{"compound": "H_i in low-density a-InGaZnO₄ (ρ = 5.24 g/cm³)", "method": "HSE", "remark": "a learned potential made the glass; not checked against measurements; the RPA puts such levels lower in energy; some of its traps are shallow in r2SCAN, and may ionise in a larger cell", "standard deviation over samples of the transition level (+1/-1, between each charge's most stable site) [eV]": 0.19}
{"compound": "α-cristobalite SiO₂(101) slab bearing 4.9 NH₂ per square nanometer of surface", "system": "band of the C-H stretch of CH3 bonded to N (mixed with the antisymmetric C-H stretch of CH3 bonded to C; the higher in wavenumber of 2 such; 2 modes per cell) at the reacting site after the step N-H* + Hf(NEtMe)4 → N-Hf(NEtMe)3* + HNEtMe, 1.6 nm² cell", "method": "r²SCAN+rVV10", "remark": "not checked against measurements; one of several forms of this termination; the product may have lower forms", "infrared intensity (per cell, field normal to the surface) [km/mol]": 5.2}